Calculated properties

[r2SCAN] LaAu2As2 (space group I4/mmm): unscreened free-carrier plasma energy ħω_p = 4.65 eV, minimum unscreened ħω_p over polarizations = 2.97 eV, lowest plasmon energy ħω_pl = 12.85 eV, percentage of solar radiation absorbed by an opaque slab = 46 %, T_vis of a 10 nm film = 24 %, hyperbolic window width = 0.18 eV